Within DFT-r2SCAN, Ti₂MoWCo₆Pt₆ (I-42m, No. 121) (remark: doubtful: it includes the strain energy of another functional's geometry) is found to have a ΔE_mix vs. P-4m2 TiMoCo₃Pt₃ and P-4m2 TiWCo₃Pt₃ of -0.379 meV per atom.